## InRuO3 [P21/c]
r2SCAN results
remark: the magnetic order is undecided
maximum on-site magnetic moment: 0.65 Bohr magnetons
magnetization: 0.21 T
spin polarization ratio at the Fermi energy (absolute value): 100 %
energy by which FM order is favored over the best competing order: 0.0 meV per magnetic atom

## BaCaSn [No. 62]
r2SCANh results
average volume per atom: 38.1 Å³/atom

## LiYFe2Te4 [No. 10]
r2SCAN results
average volume per atom: 25.5 Å³/atom

## CoNi4 [No. 166]
r2SCAN results
maximum on-site magnetic moment: 1.99 Bohr magnetons
magnetization: 1.06 T
spin polarization ratio at the Fermi energy (absolute value): 76 %
energy by which FM order is favored over the best competing order: 22 meV per magnetic atom
lab value: Ni0.8Co0.2 (alloy, fcc, Fm-3m): saturation magnetisation = 0.91 T

## CuNbO4 [No. 140]
PET-MAD, harmonic, on a structure that the potential relaxed and DFT didn't results
minimum optical mode frequency at Γ from a machine-learning force field (MLFF, imaginary modes negative): 146 cm⁻¹
MLIP highest zone-center phonon frequency without the non-analytical correction: 727 cm⁻¹
minimum phonon frequency over cell-doubling q-points with a machine-learned interatomic potential (negative values denote imaginary frequencies): 88 cm⁻¹
wavenumber of the largest imaginary mode from a machine-learned force field (written as negative, 0 if absent): 0 cm⁻¹
upper limit of the phonon spectrum predicted by an ML potential: 763 cm⁻¹
MLIP-predicted mean phonon wavenumber: 394 cm⁻¹

## ZnAlGeN3 [No. 122]
r2SCAN results
computed smallest direct band-gap energy Eg,dir: 2.83 eV

## Ta2S5 [No. 71]
r2SCAN+rVV10 results
computed electronic band gap: 0.00 eV

## Sr2NiRhO6 [No. 87]
r2SCAN+U results
theoretical density: 5.99 g/cm3

## Mn2Cu [No. 69]
r2SCAN results
average volume per atom: 13.4 Å³/atom

## Na2BaMgI6 [No. 7]
r2SCAN results
theoretical density: 4.28 g/cm3
energy relative to competing phases: 29 meV atom⁻¹
E_coh per atom: 2.90 eV per atom

## LiBaAcIrO6 [No. 216]
r2SCAN results
ΔEf: -2.35 eV per atom

## MgSnSe [No. 166]
r2SCAN+rVV10 results
ΔEf: -0.73 eV per atom

## HfSnMoTe6 [P3]
r2SCAN+rVV10 results
theoretical density: 6.95 g/cm3
energy relative to competing phases: 42 meV atom⁻¹
E_coh per atom: 3.92 eV per atom
density of states at the Fermi level: 0.19 per eV per atom

## Sc2WN4 [Pnma]
r2SCAN results
computed electronic band gap: 2.32 eV

## La4Cr4O11 [No. 6]
r2SCAN+U results
computed electronic band gap: 1.68 eV

## Sr6Ge [No. 129]
r2SCAN results
ΔEf: -0.24 eV per atom